Computed values

According to LAK on r²SCAN geometries, an O atom (neighbours Ga at 1.86 Å (which has 4 O), Zn at 1.96 Å (5 O), In at 2.22 Å (6 O), In at 2.30 Å (5 O); 1.55 Å from the defect) at an O vacancy (charge +2; the missing O was bonded to 3 In and 1 Zn; nearest metals In at 1.8 Å, Zn at 2.2 Å, In at 2.4 Å, In at 2.6 Å and Zn at 3.3 Å) in amorphous InGaZnO4 generated with a cooling rate of 270 K/ps (remark: such values missed their lab check; a learned potential made the glass; includes a lasting rearrangement of the glass; the sign means little, as η is near 1) has a C_Q(¹⁷O) of -1.97 MHz and an electric-field-gradient (EFG) asymmetry η of 0.82.